At the WC level, H4HfV2 (I41/a) shows a density of states N(E) averaged over approximately EF ± 0.4 eV of 0.504 states/eV per atom.
At the rVV10 level, Ga8TaTe7 (P-3m1) (far pair) shows a density of states N(E) averaged over approximately EF ± 0.4 eV of 0.273 states/eV per atom and a pair interaction energy E_int (negative values indicate attraction) of -2.864 eV.
According to rVV10, Ag replacing Mg (6-fold site) in CaMg4Rh (Pmma) (1/16 substitution) has a density of states N(E) averaged over approximately EF ± 0.4 eV of 0.515 states/eV per atom.
At the rev-vdW-DF2 level, a neutral Pd monovacancy (8-fold site) in Bi2Pd4Sb2Sr3 (P-3m1) (44-atom supercell) shows a density of states N(E) averaged over approximately EF ± 0.4 eV of 0.411 states/eV per atom.
At the HSE level, CaIrNb2Pt (Fmm2) shows a density of states N(E) averaged over approximately EF ± 0.4 eV of 0.470 states/eV per atom.
According to HSE, a neutral Sr monovacancy in Au4Si3Sr2Zn (P-4m2) (30-atom supercell) has a density of states N(E) averaged over approximately EF ± 0.4 eV of 0.323 states/eV per atom.
According to GGA-PBEsol, a neutral P vacancy in ScCu4P2 (P42/mnm) (28-atom cell) has a density of states N(E) averaged over approximately EF ± 0.4 eV of 0.320 states/eV per atom.
At the r2SCAN+rVV10 level, Ga6Hf6NiPd5 (P-6) (near configuration) shows a density of states N(E) averaged over approximately EF ± 0.4 eV of 0.365 states/eV per atom and a pair interaction energy E_int (negative values indicate attraction) of -0.061 eV.
According to GGA-PBEsol, In replacing Sn in Mn4Sb3Sn (P-6m2) (1/4 substitution) has a density of states N(E) averaged over approximately EF ± 0.4 eV of 0.753 states/eV per atom, a spin polarization around the Fermi energy of -29.34 %, a total spin magnetic moment of the cell of 44.7 Bohr magnetons and a maximum atom-resolved spin moment of 2.964 Bohr magnetons.
At the r2SCAN+rVV10 level, the neutral Ir self-interstitial in BaIn2IrPd (P4/nmm) (30-atom supercell) shows a density of states N(E) averaged over approximately EF ± 0.4 eV of 0.499 states/eV per atom.
At the HSE level, Li replacing Au in L10 AuCu (P4/mmm) (1/16 substitution) shows a density of states N(E) averaged over approximately EF ± 0.4 eV of 0.235 states/eV per atom.
At the HSE12s level, a neutral Y monovacancy in Ge4IrRh3Y2 (P-4m2) (30-atom supercell) shows a density of states N(E) averaged over approximately EF ± 0.4 eV of 0.320 states/eV per atom.
According to r²SCAN, Zr replacing Ta (site 3 of 4) in C4HfTa2W (R3m) (doped with 6.25% zirconium) (remark: doubtful: the cells may differ in a second way, such as a distortion that only some of them made, so their differences needn't come from the stated change) has a density of states N(E) averaged over approximately EF ± 0.4 eV of 0.263 states/eV per atom.
At the GAM level, Mg substituting for Sc (site 1 of 2) in Sc8CuC4 (P-1) (1 in 16) shows a density of states N(E) averaged over approximately EF ± 0.4 eV of 0.765 states/eV per atom.
At the WC level, OSc3Zr (Pm-3m) shows a density of states N(E) averaged over approximately EF ± 0.4 eV of 1.267 states/eV per atom.
At the rev-vdW-DF2 level, Sn substituting for Ga in Nb4GaC2P (P-6m2) (1 in 4) shows a density of states N(E) averaged over approximately EF ± 0.4 eV of 0.402 states/eV per atom.